Calculated properties

Crystal; Case; Functional; Remark; Initial-state contribution to the Zn 1s binding energy shift from the average over Zn atoms in the defect-free film [eV]
InGaZnO₄ in a low-density amorphous state at 5.53 g/cm³; "Zn atom (neighbours O at 1.84, 1.95, 2.06 and 2.15 Å; nearest metal Zn at 2.70 Å), sample 3, generated by quenching, no defect introduced"; r2SCAN; "not checked against measurements; a learned potential made the glass"; 0.26